DFT results

formula; space group; theory; result
MgCoB4; Pbam; r2SCAN; "interband ε2 (0.5 eV) 12; interband ε2 (0.75 eV) 14; interband ε2 (1 eV) 13; interband ε2 (1.25 eV) 14; interband ε2 (1.5 eV) 12; interband ε2 (2 eV) 15"
Mg2Pd8Sn; C2/m; r2SCAN; "interband ε2 (0.5 eV) 74; interband ε2 (0.75 eV) 47; interband ε2 (1 eV) 35; interband ε2 (1.25 eV) 26; interband ε2 (1.5 eV) 24; interband ε2 (2 eV) 17"
LaPdAgAu; R3m; r2SCAN; "interband ε2 (3 eV) 9.4; interband ε2 (5 eV) 6.6"
ScMgGa; P63/mmc; r2SCAN; "interband ε2 (0.5 eV) 41; interband ε2 (0.75 eV) 25; interband ε2 (1 eV) 47; interband ε2 (1.25 eV) 28; interband ε2 (1.5 eV) 22; interband ε2 (2 eV) 16"
Mg2Rh2P; P4/mbm; r2SCAN; "interband ε2 (0.5 eV) 36; interband ε2 (0.75 eV) 25; interband ε2 (1 eV) 20; interband ε2 (1.25 eV) 14; interband ε2 (1.5 eV) 9.8; interband ε2 (2 eV) 16"
Ho2CdGe2; P4/mbm; r2SCAN; "interband ε2 (3 eV) 21; interband ε2 (5 eV) 8.3"
Ni3AgSb8; R-3; r2SCAN; "interband ε2 (0.5 eV) 73; interband ε2 (0.75 eV) 55; interband ε2 (1 eV) 50; interband ε2 (1.25 eV) 50; interband ε2 (1.5 eV) 42; interband ε2 (2 eV) 38"
V3W; P4/mmm; r2SCAN; "interband ε2 (0.5 eV) 108; interband ε2 (0.75 eV) 35; interband ε2 (1 eV) 20; interband ε2 (1.25 eV) 19; interband ε2 (1.5 eV) 21; interband ε2 (2 eV) 22"
Zr6IrZn; R-3; r2SCAN; "interband ε2 (0.5 eV) 95; interband ε2 (0.75 eV) 68; interband ε2 (1 eV) 47; interband ε2 (1.25 eV) 38; interband ε2 (1.5 eV) 34; interband ε2 (2 eV) 26"
SrPdZnGe2; I-4m2; r2SCAN; "interband ε2 (0.5 eV) 35; interband ε2 (0.75 eV) 26; interband ε2 (1 eV) 15; interband ε2 (1.25 eV) 11; interband ε2 (1.5 eV) 7.8; interband ε2 (2 eV) 12"
ordered Mg0.8Zn0.2Pt3; P4/mmm; r2SCAN; "interband ε2 (0.5 eV) 38; interband ε2 (0.75 eV) 32; interband ε2 (1 eV) 38; interband ε2 (1.25 eV) 37; interband ε2 (1.5 eV) 32; interband ε2 (2 eV) 24"
BaRhSn; C2/m; r2SCAN; "interband ε2 (3 eV) 8.9; interband ε2 (5 eV) 5.6"
WRh3Ga2; P4/mmm; r2SCAN; "interband ε2 (3 eV) 18; interband ε2 (5 eV) 9.9"
La2MgRh3Sn4; P-4m2; r2SCAN; "interband ε2 (3 eV) 8.9; interband ε2 (5 eV) 7.8"
Ba2Pt4Ga3Sn; P-4m2; r2SCAN; "interband ε2 (3 eV) 7.8; interband ε2 (5 eV) 6.1"
LaPd2Bi; P63/mmc; r2SCAN; "interband ε2 (3 eV) 13; interband ε2 (5 eV) 9.5"